Task: estimate the DFT (r2SCAN) result for Sr4Ir6O19 (strontium iridium oxide) [I23, cubic].
Answer: formation energy per atom -1.56 eV atom⁻¹

Q: What does r²SCAN+U give for Zn2V3O8 (zinc vanadium oxide) [P63mc, hexagonal]?
A: The formation energy per atom is -2.21 eV atom⁻¹.

Q: What does HSE06+D3 give for AgCdInS3 (silver cadmium indium sulfide) [C2221, orthorhombic]?
A: The formation energy per atom is -0.60 eV atom⁻¹.

Q: What does DFT (r2SCAN) give for Co8Rh15TiS32 (cobalt rhodium titanium sulfide) [R3m, rhombohedral]?
A: The formation energy per atom is -0.66 eV atom⁻¹.